formula	system	functional	remark	projectile depth at 27.2 fs [Å]	projectile depth at 36.2 fs [Å]	projectile depth at 65 fs [Å]	projectile depth at 94.9 fs [Å]	projectile depth at 118.9 fs [Å]	projectile depth at 160.9 fs [Å]
Cl-terminated Si(100)-(2×1) (one Cl per dimer atom)	one impact of a neutral 25 eV Ne atom, perpendicular incidence, target point 0.1 Å from the highest Si, line 0.75 Å from Cl lying 1.9 Å above the top and 0.10 Å from Si lying at the top, substrate at 0 K, depth zero at the host's highest atom and negative above it	r2SCAN molecular dynamics	one trajectory, not a mean	-2.39	-2.18	-2.26	-2.55	-3.15	-4.39